Computed values

1. ScAlO3 (space group Cc, #9): MACE-MPA-0 (machine-learned potential) Voigt–Reuss–Hill shear modulus 43.76 GPa, E_Hill 113.4 GPa [experiment: ScAlO3 (perovskite, Pnma): shear modulus = 140 GPa (isotropic aggregate value)]
2. Sr4Gd2Pt6O13 (space group Fmmm, #69): PBE+U largest on-site spin moment 6.840 μ_B
3. LuRe6Sn6 (space group P6/mmm, #191): PET-OMAD-S (machine-learned potential) atomic volume 18 Å3/atom
4. ordered In0.5Al0.5P (space group P3m1, #156): PBE wavenumber of the lowest-lying optical phonon at the Brillouin zone centre (negative if imaginary) 47.22 cm-1, one-third of the trace of the high-frequency dielectric tensor 9.293
5. TaSi3C2Ge2 (space group Pm), +1.6% uniaxial strain along [100]: PW91 computed energy gap 0.0 eV
6. ordered Si0.5Ge0.5 (space group Pm, #6): PBE computed smallest direct gap 0.294 eV
7. CdMgSSe (space group P3m1, #156): revTPSS atomic volume 26 Å3/atom
8. Sb2O5 (space group P21/c, #14), +1.6% biaxial strain in the (100) plane: r²SCAN total energy per atom referenced to zero strain 5.947 meV atom⁻¹, average in-plane stress (σxx + σyy)/2 (tensile > 0) 5.135 GPa
9. SnGeC14 (space group P-4m2), -1% biaxial strain in the (001) plane: PBE static εr 8
10. FeCo2Ni (space group P4mm, #99): LDA near-Fermi-level density of states (DOS, window half-width ≈ 0.2 eV) 0.941 states/eV per atom, mean Fermi speed 3.092 10⁵ m/s, spin polarisation of the electronic states near the Fermi level -50.40 %, largest on-site spin moment 2.501 μ_B
11. Cu2InAlSe4 (space group P-3m1, #164), +0.75% uniaxial strain along [11-20]: GLLB-SC conduction-band effective mass 0.16 m_0
12. YRe2SiC (space group Cmcm, #63), -1.5% uniaxial strain along [100]: PBEsol atomic volume 15 Å3/atom
13. Fe3SbO4F3 (space group R32, #155): r²SCAN net magnetic moment μ 0.0 Bohr magnetons per atom
14. ordered Hf0.5Zr0.5O2 (space group P-4m2, #115): HSEsol computed energy gap 5.8 eV
15. rock salt HfC (space group Fm-3m, #225): PBEsol near-Fermi-level density of states (DOS, window half-width ≈ 0.2 eV) 0.144 states/eV per atom
16. TlInGeCl3I3 (space group R3m, #160), -1% biaxial strain in the (0001) plane: rev-vdW-DF2 total energy per atom referenced to zero strain 0.973 meV atom⁻¹, average in-plane stress (σxx + σyy)/2 (tensile > 0) -0.367 GPa
17. PbMnAs2 (space group R3m), at 4 GPa: PET-OMat-S (machine-learned potential) atomic volume 23 Å3/atom
18. CrCoBr4 (space group Cmmm, #65), at 2 GPa: PBEsol longest center-to-vertex distance in the Co coordination polyhedron 2.522 Å, change in cell volume -3.782 %
19. In2Ga2SeTe3 (space group Fmm2, #42), at 6 GPa: LDA computed energy gap 0.0 eV
20. ScTaO4 (space group P-4m2, #115), at 3 GPa: PET-OMat-S (machine-learned potential) atomic volume 11 Å3/atom
21. Ru7Co (space group Amm2, #38), -0.5% uniaxial strain along [001]: PET-OMat-S (machine-learned potential) atomic volume 13 Å3/atom
22. K4AgAuSbP (space group Cm): SevenNet-0 (machine-learned potential) atomic volume 32 Å3/atom
23. Y2HfTiO7 (space group Cm, #8), at 2.5 GPa: PBE computed energy gap 2.8 eV
24. Ga6Al2P7As (space group P3m1), +0.75% biaxial strain in the (0001) plane: HSE06@PBE computed smallest direct gap 1.987 eV